intermetallic RuAgCu₂ (space group P2/m), +3.6% biaxial strain in the (001) plane / MS2 / density of states N(E) averaged over approximately E_F ± 0.2 eV 0.503 states/eV per atom / average v_F 4.557 10⁵ m/s
intermetallic Ru₂FeAl (space group Fm-3m), spins tetrahedral / DFT-LDA (remark: doubtful) / total energy with respect to the ferromagnetically initialised state 75.25 meV per Fe atom
Zn₇S₂Te₅ (space group R3m) / GAM (remark: doubtful: it includes the strain energy of another functional's geometry) / ΔH_f -0.34 eV per atom
BaMnSb (barium manganese antimonide) (space group P4/nmm) / MS2 (remark: not the ground state) / density of states N(E) averaged over approximately E_F ± 0.2 eV 0.528 states/eV per atom / near-E_F spin polarization -80.53 % / maximum atom-resolved spin moment 3.745 Bohr magnetons
intermetallic Mg₂ZnAl (space group P1) / r2SCAN-L (remark: doubtful: it includes the strain energy of another functional's geometry) / energy relative to the Amm2 ordering -1.292 meV/atom
intermetallic VMo₂ (space group P2₁/m) / WC (remark: doubtful: it includes the strain energy of another functional's geometry) / relative energy E_rel (reference: I4/mmm structure) 36.15 meV/atom
MnB₂GeO₆ (space group R-3), spins alternating (0001) planes / r2SCAN meta-GGA / ρ 4.444 g/cm^3 / average nearest-neighbour interatomic distance 1.511 angstrom
intermetallic Y₂ZnAl (space group P4/mmm) / PET-OMat-S (machine-learned potential) / volume per atom 23.2 Å3/atom